First-principles data

Within GGA-PBE, the (100) monoclinic Zr$_2$Ti$_3$N$_5$ surface [C2/m] (4.5 Å thin film) is found to have an avg. NN distance r$_{NN}$ of 2.001 Å, a film thickness measured between the outermost atomic centers of 3.208 Å and a minimum distance between any two atoms of 1.901 Å.
The (10-10) surface of Ta2TiC3 [P-3m1] (10.8 Å film) was studied in GGA-PBEsol, where its avg. NN distance r$_{NN}$ equals 2.074 Å, its film thickness measured between the outermost atomic centers equals 9.502 Å and its minimum distance between any two atoms equals 2.001 Å.
The (100) surface of ZrTiSi2 [P21/m] (15.4 Å film) was studied in GGA-PBEsol, where its avg. NN distance r$_{NN}$ equals 2.541 Å, its film thickness measured between the outermost atomic centers equals 13.91 Å and its minimum distance between any two atoms equals 2.425 Å.
Within GGA-PBEsol, the (11$\bar{2}$0) rhombohedral ScNbC$_2$ surface [R$\bar{3}$m] (4.8 Å thin film) is found to have an avg. NN distance r$_{NN}$ of 2.160 Å, a film thickness measured between the outermost atomic centers of 3.131 Å and a minimum distance between any two atoms of 2.117 Å.
The (110) surface plane of thortveitite (scandium disilicate) [C2/m] (5.1 Å thin film) was studied in GGA-PBE, where its avg. NN distance r$_{NN}$ equals 1.717 Å, its film thickness measured between the outermost atomic centers equals 4.050 Å and its minimum distance between any two atoms equals 1.637 Å.
Within r²SCAN+D3(BJ), an atomically thin sheet of monoclinic InGaSe$_2$ [Cm] (3-layer slab) is found to have an avg. NN distance r$_{NN}$ of 2.512 Å, a z$_{max}$ − z$_{min}$ of the atomic positions of 13.16 Å and a mean interlayer distance of 4.989 Å.
Within PBE+D3(BJ), an atomically thin sheet of Janus SnSSe (4-layer slab) is found to have an avg. NN distance r$_{NN}$ of 2.642 Å, a z$_{max}$ − z$_{min}$ of the atomic positions of 20.88 Å and a mean interlayer distance of 5.932 Å.
Within GGA-PBEsol, the (110) thortveitite-type cadmium pyroarsenate surface (16.4 Å thin film) is found to have an avg. NN distance r$_{NN}$ of 1.802 Å, a film thickness measured between the outermost atomic centers of 15.49 Å and a minimum distance between any two atoms of 1.692 Å.
The (001) surface of rock-salt LiBr [Fm-3m] (13.5 Å film) was studied in GGA-PBEsol, where its avg. NN distance r$_{NN}$ equals 2.646 Å, its film thickness measured between the outermost atomic centers equals 10.95 Å and its minimum distance between any two atoms equals 2.570 Å.
Within GGA-PBE, the (100) monoclinic tungsten diarsenide surface [C2/m] (8.0 Å thin film) is found to have an avg. NN distance r$_{NN}$ of 2.580 Å, a film thickness measured between the outermost atomic centers of 6.415 Å and a minimum distance between any two atoms of 2.529 Å.
Within GGA-PBEsol, the (100) tetragonal Ba$_4$Sr surface [I4/m] (16.2 Å thin film) is found to have an avg. NN distance r$_{NN}$ of 4.143 Å, a film thickness measured between the outermost atomic centers of 15.00 Å and a minimum distance between any two atoms of 4.087 Å.
the (010) orthorhombic Zn$_2$NCl surface [Pna2$_1$] (10.9 Å thin film) was studied in GGA-PBEsol, where its avg. NN distance r$_{NN}$ equals 1.974 Å, its film thickness measured between the outermost atomic centers equals 9.551 Å and its minimum distance between any two atoms equals 1.810 Å.
The (001) surface of rock-salt TiN [Fm-3m] (8.5 Å film) was studied in GGA-PBE, where its avg. NN distance r$_{NN}$ equals 2.046 Å, its film thickness measured between the outermost atomic centers equals 6.457 Å and its minimum distance between any two atoms equals 1.973 Å.
The (110) surface of VNiSi [F-43m] (3.8 Å film) was studied in GGA-PBEsol, where its avg. NN distance r$_{NN}$ equals 2.244 Å, its film thickness measured between the outermost atomic centers equals 1.956 Å and its minimum distance between any two atoms equals 2.202 Å.
Within r²SCAN, the (11$\bar{2}$0) rhombohedral CsLuS$_2$ surface [R$\bar{3}$m] (8.1 Å thin film) is found to have an avg. NN distance r$_{NN}$ of 2.811 Å, a film thickness measured between the outermost atomic centers of 7.084 Å and a minimum distance between any two atoms of 2.527 Å.
Within GGA-PBE, the (10$\bar{1}$0) trigonal PbSi$_5$C$_6$ surface [P31m] (4.8 Å thin film) is found to have an avg. NN distance r$_{NN}$ of 1.838 Å, a film thickness measured between the outermost atomic centers of 3.746 Å and a minimum distance between any two atoms of 1.764 Å.
A (110)-oriented film of MgTaN$_2$ (film thickness ~9 Å, {100}-oriented with respect to the parent cubic axes, Zn in place of the outermost Mg) was studied in GGA-PBEsol, where its avg. NN distance r$_{NN}$ equals 2.111 Å, its z$_{max}$ − z$_{min}$ of the atomic positions equals 6.654 Å and its shortest interatomic distance between a substituted site and the remainder of the film equals 2.127 Å.
Within DFT-LDA, the (10-10) surface of wurtzite InP [P63mc] (10.7 Å film) is found to have an avg. NN distance r$_{NN}$ of 2.484 Å, a film thickness measured between the outermost atomic centers of 8.828 Å and a minimum distance between any two atoms of 2.427 Å.
the (11$\bar{2}$0) trigonal HgSnN$_2$ surface [P3m1] (3.5 Å thin film) was studied in GGA-PBEsol, where its avg. NN distance r$_{NN}$ equals 2.064 Å, its film thickness measured between the outermost atomic centers equals 1.582 Å and its minimum distance between any two atoms equals 2.033 Å.
The (110) surface of NaAgO [F-43m] (8.1 Å film) was studied in GGA-PBE, where its avg. NN distance r$_{NN}$ equals 2.222 Å, its film thickness measured between the outermost atomic centers equals 6.671 Å and its minimum distance between any two atoms equals 2.130 Å.
Within GGA-PBEsol, the (10$\bar{1}$0) trigonal Au$_2$CuSn$_3$ surface [P$\bar{3}$m1] (3.7 Å thin film) is found to have an avg. NN distance r$_{NN}$ of 2.648 Å, a film thickness measured between the outermost atomic centers of 2.266 Å and a minimum distance between any two atoms of 2.583 Å.
Within r²SCAN, the (100) surface of Cd2ZnTe3 [Imm2] (8.9 Å film) is found to have an avg. NN distance r$_{NN}$ of 2.676 Å, a film thickness measured between the outermost atomic centers of 7.294 Å and a minimum distance between any two atoms of 2.590 Å.
An atomically thin sheet of rhombohedral Sn$_3$SSe$_5$ [R3] (1L nanosheet) was studied in PBE+D3(BJ), where its avg. NN distance r$_{NN}$ equals 2.666 Å, its z$_{max}$ − z$_{min}$ of the atomic positions equals 3.214 Å and its cell parameter a equals 6.566 Å.
The (10-10) surface of LiAuSn [P63/mmc] (12.3 Å film) was studied in GGA-PBE, where its avg. NN distance r$_{NN}$ equals 2.823 Å, its film thickness measured between the outermost atomic centers equals 11.06 Å and its minimum distance between any two atoms equals 2.678 Å.
Within PBE+D3(BJ), an atomically thin sheet of monoclinic In$_2$Sb$_2$Se$_3$Te$_3$ [Cm] (1L nanosheet) is found to have an avg. NN distance r$_{NN}$ of 2.820 Å, a z$_{max}$ − z$_{min}$ of the atomic positions of 7.046 Å, a cell parameter a of 4.149 Å and a lattice parameter b of 7.141 Å.
the (110) orthorhombic nickel monosilicide surface [Pmmn] (11.0 Å thin film) was studied in GGA-PBEsol, where its avg. NN distance r$_{NN}$ equals 2.308 Å, its film thickness measured between the outermost atomic centers equals 8.898 Å and its minimum distance between any two atoms equals 2.276 Å.
the (11$\bar{2}$0) trigonal TaW$_2$MoN$_4$ surface [P3m1] (7.2 Å thin film) was studied in GGA-PBE, where its avg. NN distance r$_{NN}$ equals 2.108 Å, its film thickness measured between the outermost atomic centers equals 5.596 Å and its minimum distance between any two atoms equals 2.035 Å.
Within GGA-PBEsol, the (11$\bar{2}$0) hexagonal TaNbN$_2$ surface [P$\bar{6}$m2] (7.4 Å thin film) is found to have an avg. NN distance r$_{NN}$ of 2.092 Å, a film thickness measured between the outermost atomic centers of 5.865 Å and a minimum distance between any two atoms of 2.002 Å.
the (10$\bar{1}$0) hexagonal close-packed lanthanum surface (15.9 Å thin film) was studied in GGA-PBEsol (remark: doubtful: the k-mesh, or the interpolation on it, may be too coarse), where its avg. NN distance r$_{NN}$ equals 3.473 Å, its film thickness measured between the outermost atomic centers equals 13.92 Å and its minimum distance between any two atoms equals 3.421 Å.
Within GGA-PBEsol, the (111) L12 LaTl$_3$ surface (11.1 Å thin film) is found to have an avg. NN distance r$_{NN}$ of 3.320 Å, a film thickness measured between the outermost atomic centers of 8.378 Å and a minimum distance between any two atoms of 3.284 Å.
the (010) orthorhombic AgAu$_2$ surface [Immm] (8.2 Å thin film) was studied in GGA-PBEsol, where its avg. NN distance r$_{NN}$ equals 2.837 Å, its film thickness measured between the outermost atomic centers equals 6.060 Å and its minimum distance between any two atoms equals 2.820 Å.
Within GGA-PBE, a (0001)-oriented film of silver (approximately 7 Å thick, with In on the outermost Ag sites) is found to have an avg. NN distance r$_{NN}$ of 2.917 Å, a z$_{max}$ − z$_{min}$ of the atomic positions of 5.277 Å and a shortest interatomic distance between a substituted site and the remainder of the film of 3.130 Å.